Computed values

Calculations on Cr3Co (Cmcm) with MEAM (force field) yield a bulk modulus of 160 GPa.

With MEAM (force field), we obtain for PtV<sub>7</sub> (I4/mmm) a bulk modulus of 172 GPa.

Calculations on CaRu4Ge6 (I-42m) with MACE-MPA-0 (machine-learned potential) yield a bulk modulus of 126 GPa.

With GGA-PBEsol, we obtain for Al<sub>3</sub>AsSb<sub>2</sub> (I-4m2) a bulk modulus of 59 GPa.

Calculations on Al<sub>2</sub>NiPd<sub>6</sub> (Fmmm) with GGA-PBEsol yield a bulk modulus of 189 GPa.

Calculations on Al<sub>2</sub>Ag<sub>2</sub>Sr (I4/mmm) with MACE-MPA-0 (machine-learned potential) yield a bulk modulus of 53 GPa.

Calculations on PtFe<sub>5</sub>Pd (Cm) with SevenNet-0 (machine-learned potential) yield a bulk modulus of 160 GPa.

With GGA-PBEsol, we obtain for MnIr<sub>2</sub>Te<sub>6</sub> (C2/m) a bulk modulus of 73 GPa.

Calculations on BiFr<sub>2</sub>F<sub>6</sub> (P-3m1) with GGA-PBEsol yield a bulk modulus of 20 GPa.

Calculations on SnInYBr<sub>6</sub> (P312) with r²SCAN yield a bulk modulus of 15 GPa.

With PET-OMat-S (machine-learned potential), we obtain for WNi<sub>2</sub>Fe (P4/mmm) a bulk modulus of 233 GPa.

With GGA-PBEsol, we obtain for ZnGeO3 (Pnma) a bulk modulus of 218 GPa.

Calculations on Sc<sub>5</sub>MgSe<sub>6</sub> (C2/m) with PET-OMat-S (machine-learned potential) yield a bulk modulus of 77 GPa.

With MACE-MPA-0 (machine-learned potential), we obtain for MgHg4O5 (I4/m) a bulk modulus of 64 GPa.

With Stillinger-Weber (force field), we obtain for Cd4ZnSTeSe3 (C2) a bulk modulus of 56 GPa.

With PET-OMat-S (machine-learned potential), we obtain for Ga<sub>5</sub>AlTi<sub>9</sub> (Cm) a bulk modulus of 114 GPa.